Simulation summary

LDA (VWN) run on tetragonal Fe6SnSi [P4/mmm, tetragonal], no spin finished: density of states within about 0.2 eV of the Fermi level = 1.962 states/eV per atom
revTPSS run on A15 V3Pt [Pm-3n] finished: density of states within about 0.2 eV of the Fermi level = 1.440 states/eV per atom
DFT-PBEsol run on hexagonal PtCu6Ga [P-6m2, hexagonal] (remark: doubtful) finished: density of states within about 0.2 eV of the Fermi level = 0.333 states/eV per atom
DFT-r2SCAN run on orthorhombic Mn4SSe3 [Amm2, orthorhombic], on the lattice of Zn4SSe3 finished: density of states within about 0.2 eV of the Fermi level = 0.183 states/eV per atom, spin polarisation near the Fermi level = -53.73 %, largest spin moment on one atom = 4.429 μB